## MoCr (space group Cmmm)
PBEsol+SOC results
density of states within about 0.2 eV of the Fermi level: 0.767 states/eV per atom

## La4YIn5 (space group P4/mmm)
HSE06 hybrid DFT results
density of states within about 0.2 eV of the Fermi level: 0.364 states/eV per atom

## MoSi2-type Au2Al (space group I4/mmm), (101) slab, slab thickness = 12.4 Å
r2SCAN+SOC results
density of states within about 0.2 eV of the Fermi level: 0.239 states/eV per atom

## DyAl, (110) surface slab, ~10 Å thick, outermost Dy replaced by Lu
r2SCAN meta-GGA results
density of states within about 0.2 eV of the Fermi level: 1.051 states/eV per atom
spin polarisation near the Fermi level: -59.08 %
largest spin moment on one atom: 4.827 μB

## L12 Cu3Zn, (111) slab, slab thickness = 6.3 Å
LDA (VWN) results
remark: doubtful: the k-mesh, or the interpolation on it, may be too coarse
density of states within about 0.2 eV of the Fermi level: 0.385 states/eV per atom

## bcc Ta, (311) slab, slab thickness = 6.4 Å
HSE06 hybrid DFT results
density of states within about 0.2 eV of the Fermi level: 0.796 states/eV per atom

## TiCo2Al (space group Imm2)
HISS results
density of states within about 0.2 eV of the Fermi level: 0.390 states/eV per atom
mean Fermi velocity: 4.191 10⁵ m/s

## Mg2Ga (space group P63/mmc)
v2-sregTM results
density of states within about 0.2 eV of the Fermi level: 0.372 states/eV per atom

## Fe5PtPd3Ni (space group P4mm), (110) slab, slab thickness = 7.5 Å
GGA-PBEsol results
density of states within about 0.2 eV of the Fermi level: 0.955 states/eV per atom
spin polarisation near the Fermi level: -64.84 %
largest spin moment on one atom: 3.170 μB

## YPdNiIn (space group F-43m)
HSEsol+SOC results
density of states within about 0.2 eV of the Fermi level: 0.460 states/eV per atom
mean Fermi velocity: 7.078 10⁵ m/s

## Pd3In (space group Pm-3m), (311) slab, slab thickness = 6.0 Å
HSE06 hybrid DFT results
density of states within about 0.2 eV of the Fermi level: 0.297 states/eV per atom

## α-FeSi2, (110) slab, slab thickness = 11.4 Å
r2SCAN meta-GGA results
density of states within about 0.2 eV of the Fermi level: 0.318 states/eV per atom

## Ti3V2N4 (space group C2/m), (001) slab, slab thickness = 12.4 Å
r2SCAN+D3(BJ)-ATM results
density of states within about 0.2 eV of the Fermi level: 0.581 states/eV per atom

## CaTaGe (space group P4/nmm)
GGA-PBEsol results
density of states within about 0.2 eV of the Fermi level: 0.488 states/eV per atom

## Hf5NbRh4 (space group P4/mmm)
GGA-PBEsol results
density of states within about 0.2 eV of the Fermi level: 0.750 states/eV per atom

## Ba4Mg3 (space group I4/mmm), (101) surface, 4.2 Å film
r2SCAN meta-GGA results
density of states within about 0.2 eV of the Fermi level: 1.592 states/eV per atom

## MgYAl4, (100) film, about 9 Å thick ({11-20} on the underlying hexagonal axes), with Cd for the outermost Mg
HSE06 hybrid DFT results
density of states within about 0.2 eV of the Fermi level: 0.370 states/eV per atom

## Co6Ni3Cu (space group Amm2), (110) slab, slab thickness = 7.6 Å
GGA-PBEsol results
density of states within about 0.2 eV of the Fermi level: 1.139 states/eV per atom
spin polarisation near the Fermi level: -66.87 %
largest spin moment on one atom: 1.908 μB

## RuPd5GeSi2 (space group Amm2), (110) slab, slab thickness = 6.9 Å
GGA-PBEsol results
density of states within about 0.2 eV of the Fermi level: 0.499 states/eV per atom

## NbW2Mo3 (space group Cmmm), (010) slab, slab thickness = 9.5 Å
GGA-PBEsol results
density of states within about 0.2 eV of the Fermi level: 1.459 states/eV per atom

## Au3In3BiSb2 (space group P3m1), (11-20) slab, slab thickness = 9.3 Å
r2SCAN meta-GGA results
remark: doubtful
density of states within about 0.2 eV of the Fermi level: 0.356 states/eV per atom

## Ti2VN3 (space group P2_1/m), (010) slab, slab thickness = 7.4 Å
GGA-PBEsol results
density of states within about 0.2 eV of the Fermi level: 0.602 states/eV per atom

## Y3PtZn3Si2 (space group P-62m)
r2SCAN meta-GGA results
density of states within about 0.2 eV of the Fermi level: 0.382 states/eV per atom

## ScPtAg (space group P4/nmm)
HSE06 hybrid DFT results
density of states within about 0.2 eV of the Fermi level: 0.475 states/eV per atom